Calculated properties

HSE06 run on (010) V2NiO6 surface in Amm2, t_film = 8.0 Å finished: magnetization M = 0.22 μB/atom
PBEsol run on Ir2Y5O12 in C2/m finished: magnetization M = 0.03 μB/atom
PBEsol run on Pd4Fe in I4/m finished: magnetization M = 0.89 μB/atom
HSE12 run on (001) NiAgO2 surface in C2/c, t_film = 5.0 Å finished: magnetization M = 0.25 μB/atom
PBEsol run on (010) CrHf2N3 surface in Immm, t_film = 8.9 Å finished: magnetization M = 0.39 μB/atom
PBEsol run on Ni2Co5Fe in I4/mmm finished: magnetization M = 1.49 μB/atom
r²SCAN run on (110) GaMn2W surface in P4/mmm, t_film = 6.3 Å finished: magnetization M = 1.34 μB/atom
SOGGA run on (100) Ni2NpGe2 surface in I4/mmm, t_film = 6.0 Å (remark: not the ground state) finished: magnetization M = 0.81 μB/atom